According to r2SCAN, trigonal Al₅RuO₉ in P321 has a shear elastic modulus of 151.6 GPa and a tensile modulus of 380 GPa. According to r2SCAN+U, cubic MgNiO₂ in Fd3̄m has a shear elastic modulus of 121 GPa and a tensile modulus of 300 GPa.